α-cristobalite SiO$_2$(101) surface with 4.9 single silanol groups per nm², band of the C-C stretch of CH bonded to two C and Ru (mixed with the bend of CH bonded to two C and Ru; C-C stretch of CH2 bonded to two C; the higher in wavenumber of 2 such; one mode per cell) at the reacting site before the step O-Ru(EtCp)* + N2H4 → O-Ru(NHNH2)* + EtCpH (earlier: Ru(EtCp)(dmpd) binds at O-H and loses dmpd as Hdmpd; dmpd = 2,4-dimethylpentadienyl), A$_{cell}$ = 1.6 nm²; r2SCAN+rVV10 (remark: such values missed their lab check in r2SCAN+rVV10); harmonic wavenumber: 1482 cm-1